1. Ti3TaAl2N2 in No. 156, C(N) defect (next to 3 Ta and 3 Ti), substituted fraction x = 1/8: DFT (r2SCAN) (remark: doubtful) substitution energy E_sub 1.07 eV
2. Ba2InTaO6 in No. 225, Lu(Ba) defect, substituted fraction x = 1/8: DFT (r2SCAN) (remark: doubtful: it includes the strain energy of another functional's geometry) substitution energy E_sub 2.67 eV
3. YPdZn in No. 157, In(Zn) defect, substituted fraction x = 1/9: PET-OMat-S (machine-learned potential) substitution energy E_sub -0.14 eV
4. Sc4ZnS2 in No. 11, Cl(S) defect, substituted fraction x = 1/8: r²SCAN+D3(BJ)-ATM (remark: doubtful: it includes the strain energy of another functional's geometry) substitution energy E_sub 1.47 eV
5. rock-salt ScS in No. 225, Hf(Sc) defect, substituted fraction x = 1/16: optPBE-vdW substitution energy E_sub 1.55 eV
6. Ti2Sn in No. 194, Li(Sn) defect, substituted fraction x = 1/12: hybrid DFT (HSE06) (remark: doubtful) substitution energy E_sub 2.25 eV
7. Pd8Zn2P in No. 123, Al(Zn) defect, substituted fraction x = 1/8: vdW-DF3-opt1 (remark: doubtful: it includes the strain energy of another functional's geometry) substitution energy E_sub -1.35 eV
8. ordered InP0.125As0.875 in No. 8, Se(As) defect (site 4 of 7), substituted fraction x = 1/21: DFT (r2SCAN) (remark: doubtful) substitution energy E_sub -0.02 eV